Simulation summary

According to PBE, a 2D sheet of ZrSSe (remark: doubtful) has a mean electron effective mass of 0.46 m_e.